r2SCAN predicts that diffusion of the interstitial N along the coincidence interface of tetragonal WSi2(110) with N-terminated TiN(111) (matched at 4:9 surface cells, rotated by 0.2°, TiN strained by 1.2% and 0.4%) (remark: this method missed its lab check; an idealized interface; some host atoms leave their sites in the lowest form) has a migration barrier (along [-111]) of 1.82 eV, a migration barrier (in the plane, perpendicular to [-111]) of 2.24 eV, a migration barrier in the easiest direction minus the bulk's of 0.93 eV and a migration barrier in the easiest direction minus the bulk's, plus the segregation energy of -2.84 eV.
r2SCAN predicts that an O atom (bonded to 3 In and 1 Ga; to 3 In and 1 Zn without the defect; 3.85 Å from the defect) at an O vacancy with one H 3.9 Å away (charge +1; as H on metal; the missing O was bonded to 1 In and 3 Zn; the metals nearest to the vacant site are Zn at 2.0 Å, Zn at 2.1 Å, Zn at 2.4 Å, In at 2.5 Å and In at 3.0 Å) in amorphous indium gallium zinc oxide with an atomic ratio of In:Ga:Zn = 3:1:1 (remark: not checked against measurements; a learned potential made the glass; without the cell's charged background, about 0.2 eV higher per unit of positive charge; with the core hole its sign may differ) has an initial-state O 1s binding-energy shift (relative to its element's mean in the defect-free film) of -0.62 eV and an initial-state O 1s binding-energy shift (relative to the same atom without the defect) of 0.11 eV.
RPBE ΔSCF on r2SCAN+rVV10 geometries gives an O atom (bonded to C; O-C 1.18 Å; one of 2 alike) of intact adsorbed dicobalt hexacarbonyl tert-butylacetylene on Ir(111), with a quarter layer of O in fcc hollows (2×2) (coverage 0.98 per nm²) (remark: not checked against measurements; at best metastable, as a reacted form is lower) a core-level O 1s binding-energy shift (relative to O bonded to C in gaseous CCTBA, after adding the adsorbate-free surface's work function) of -2.76 eV.
r2SCAN gives an O atom (bonded to 2 In and 1 Zn; 3.14 Å from the defect) at an O vacancy holding two H (charge 0; as two H on metals; the missing O was bonded to 3 In and 1 Zn; nearest metals In at 2.2 Å, Zn at 2.2 Å, In at 2.3 Å, In at 2.5 Å and Ga at 3.2 Å) in amorphous In-Ga-Zn oxide (In:Ga:Zn = 4:1:1) (remark: such values missed their lab check; a learned potential made the glass) a quadrupole coupling C_Q of ¹⁷O of 5.44 MHz and a field-gradient asymmetry η of 0.57.
r2SCAN+rVV10 gives a shorted capacitor of polar (Pca21) Hf0.5Zr0.5O2 (001) on Ti-ended TiN(111) and under RuAl(110) (8 cation planes thick, ordered alloy, rock-salt TiN and CsCl-type RuAl strained to fit the film, abrupt single-domain model, polarization counted from cubic fluorite, polarized toward the top interface, at the interface that the polarization points toward) (remark: not checked against measurements; the film reconstructed here) an areal density of contacts from the film's Zr to the electrode's Al of 6.3 per nm², a shortest length of contacts from the film's Zr to the electrode's Al of 2.82 Å, a mean length of contacts from the film's Zr to the electrode's Al of 3.02 Å, an areal density of contacts from the film's Hf to the electrode's Al of 6.3 per nm², a shortest length of contacts from the film's Hf to the electrode's Al of 2.84 Å and a mean length of contacts from the film's Hf to the electrode's Al of 3.19 Å.
HSE06 on r2SCAN+rVV10 geometries gives Hf0.5Zr0.5O2 in the tetragonal P42/nmc phase with 6.25% yttrium and 6.25% phosphorus substitution on the cation sublattice (stress-free, one quasi-random Hf14Zr14Y2P2O64 cell) (remark: not checked against measurements; the tetragonal cell is distorted, and is tetragonal only on average) a calculated band gap (counting any defect levels) of 5.8 eV.
ωB97M-V//ωB97X-D3(BJ) gives the gas-phase dissociative electron attachment e⁻ + BMe2(Me-amd) → BMe(Me-amd)⁻ + CH3 (Me-amd: N,N'-dimethylacetamidinato) (remark: not checked against measurements) a thermochemical threshold energy at 0 K of 3.32 eV.
PBEsol on HSE06 geometries predicts that Zr on Al's site next to a vacancy of Al in wurtzite AlN (space group P63mc) (charge -1, spin 1/2, about C1 symmetry, nucleus: Al with 4 N at 1.88 to 1.90 Å, 4.6 Å from the atom with the most spin) has a quadrupole coupling eQVzz/h of ²⁷Al of 2.23 MHz and a net spin on the atom (in its Voronoi cell) of 0.004 electrons.
DD-PBE0 on HSE06 geometries gives a gold substitutional (Au_Ge) in diamond-cubic germanium (space group #227) (at the measured lattice, charge 0, spin 1/2, about Cs symmetry, nucleus: Ge with 4 Ge at 2.44 to 2.45 Å, 4.0 Å from the atom with the most spin, mean of 2 alike) (remark: sensitive to the k-mesh) a net spin on the atom (in its Voronoi cell) of 0.015 electrons.
ωB97M-V with measured sublimation enthalpies and rev-vdW-DF2's formation energy of the solid gives Ti(CH3)Cl3(g) + 4 SiH2Cl2(g) → TiSi2(s) + 2 SiCl2(g) + CH4(g) + 7 HCl(g) (remark: this method missed its lab check) a reaction enthalpy at 298 K of 6.21 eV.
optB88-vdW//rev-vdW-DF2 predicts that scission of surface-bound (CH3)2NNH2 into surface-bound N(CH3)2 and NH2 on Rh(111) predosed with F to 9.9 atoms/nm² (1.01 nm² cell) (remark: the same calculation in rev-vdW-DF2 missed its lab check on clean surfaces' barriers; the barrier may be too high, as the path starts above the reactants' lowest state) has an activation barrier from the adsorbed reactant of 1.32 eV and an energy of the transition state less that on the clean surface, both relative to the gas of -0.49 eV.
r2SCAN with half a core hole gives an O atom (neighbours Ga at 1.88 Å (which has 4 O), Zn at 1.98 Å (4 O), Zn at 2.04 Å (4 O), In at 2.48 Å (6 O)) in amorphous indium gallium zinc oxide with an atomic ratio of In:Ga:Zn = 1:2:1 (defect-free, quenched sample 6, 1 eV broadening, energy scale calibrated to ZnO's measured peak) (remark: not checked against measurements; a learned potential made the glass) a peak cross-section of the O K-edge absorption (the only peak) of 1.42 Mb.